First-principles data

With LDA, we obtain for AuCu3-type ScPd3 a lowest optical phonon at the zone centre (negative if imaginary) of 143.7 cm⁻¹. Calculations on CsSnP in P4/nmm with r2SCAN+D3(BJ) (remark: doubtful: it includes the strain energy of another functional's geometry) yield a formation energy of -0.10 eV/atom.